DFT results

DFT (PBEsol) run on C3Si2Sn in Cmc21 finished: ρ = 4.903 g/cc, mean NN distance = 1.933 Å, lattice parameter along the a axis = 9.690 Å, unit cell dimension b = 5.585 Å, c = 5.279 Å, average distance from Si to its 4 nearest neighbors = 1.894 Å
DFT (PBE) run on Cd2Cs2Se5TeY2 in Amm2 finished: ρ = 4.788 g/cc, mean NN distance = 2.895 Å, lattice parameter along the a axis = 11.42 Å, unit cell dimension b = 4.331 Å, c = 16.69 Å, average distance from Se to its 3 nearest neighbors = 2.821 Å
DFT (PBE) run on Na3Te3Tl in Pm-3m finished: ρ = 4.333 g/cc, mean NN distance = 3.156 Å, lattice parameter along the a axis = 6.312 Å, average distance from Na to its 4 nearest neighbors = 3.156 Å
DFT (PBEsol) run on LiAlSe2 in I-42d finished: ρ = 3.448 g/cc, mean NN distance = 2.436 Å, lattice parameter along the a axis = 5.880 Å, c = 10.69 Å, average distance from Al to its 4 nearest neighbors = 2.399 Å
DFT (PBEsol) run on IrPt3 in Pm-3m finished: ρ = 21.90 g/cc, mean NN distance = 2.752 Å, lattice parameter along the a axis = 3.892 Å, average distance from Pt to its 12 nearest neighbors = 2.752 Å, average distance from Ir to its 12 nearest neighbors = 2.752 Å
r2SCAN meta-GGA run on AlInSb2 in P-4m2 finished: ρ = 4.965 g/cc, mean NN distance = 2.726 Å, average distance from In to its 4 nearest neighbors = 2.818 Å, average distance from Al to its 4 nearest neighbors = 2.695 Å
DFT (PBEsol) run on Ag4Al3GaO8 in R-3m finished: ρ = 6.581 g/cc, mean NN distance = 1.967 Å, lattice parameter along the a axis = 5.819 Å, c = 18.33 Å, average distance from Ga to its 6 nearest neighbors = 1.984 Å, average distance from Al to its 6 nearest neighbors = 1.925 Å
DFT (PBE) run on α-cristobalite germanium oxide in P41212 finished: ρ = 3.664 g/cc, mean NN distance = 1.765 Å, lattice parameter along the a axis = 5.096 Å, c = 7.305 Å, average distance from Ge to its 4 nearest neighbors = 1.767 Å; vs experiment: a = 4.99, c = 7.06 Å (α-cristobalite type); GeO2 (amorphous): density 3.65 g/cm³ (293 K)
DFT (PBE) run on C10HfSi8Ti in Cm finished: ρ = 4.211 g/cc, mean NN distance = 1.910 Å, lattice parameter along the a axis = 5.458 Å, unit cell dimension b = 16.05 Å, c = 5.457 Å, lattice angle β of the conventional cell = 109.5 deg
DFT (PBEsol) run on Mg3Se4Zn in P-43m finished: ρ = 3.742 g/cc, mean NN distance = 2.502 Å, lattice parameter along the a axis = 5.863 Å, average distance from Zn to its 4 nearest neighbors = 2.465 Å, average distance from Mg to its 4 nearest neighbors = 2.564 Å
DFT (PBEsol) run on Al3B3In2N8 in Pm finished: ρ = 4.896 g/cc, mean NN distance = 1.727 Å, lattice parameter along the a axis = 5.385 Å, unit cell dimension b = 2.965 Å, c = 9.664 Å, lattice angle β of the conventional cell = 90.05 deg
DFT (PBEsol) run on Al8Hf2MgN12Zn in Cm finished: ρ = 5.042 g/cc, mean NN distance = 1.911 Å, lattice parameter along the a axis = 5.604 Å, unit cell dimension b = 9.720 Å, c = 10.04 Å, lattice angle β of the conventional cell = 90.00 deg
r2SCAN meta-GGA run on Cd4S3Te in Pm-3m finished: ρ = 6.224 g/cc, mean NN distance = 2.821 Å, lattice parameter along the a axis = 5.643 Å, average distance from Te to its 6 nearest neighbors = 2.821 Å, average distance from S to its 6 nearest neighbors = 2.821 Å
DFT (PBEsol) run on In4Sb3As in P-43m finished: ρ = 5.652 g/cc, mean NN distance = 2.731 Å, lattice parameter along the a axis = 6.417 Å, average distance from Sb to its 4 nearest neighbors = 2.812 Å, average distance from As to its 4 nearest neighbors = 2.683 Å
DFT (PBEsol) run on BaFeNiAl9 in P-6m2 finished: ρ = 3.865 g/cc, mean NN distance = 2.512 Å, lattice parameter along the a axis = 7.894 Å, c = 3.939 Å, average distance from Fe to its 9 nearest neighbors = 2.440 Å, average distance from Ni to its 9 nearest neighbors = 2.473 Å
r2SCAN meta-GGA run on Mg2N4SiSn in P21 finished: ρ = 4.307 g/cc, mean NN distance = 1.900 Å, lattice parameter along the a axis = 5.625 Å, unit cell dimension b = 5.135 Å, c = 6.712 Å, lattice angle β of the conventional cell = 90.38 deg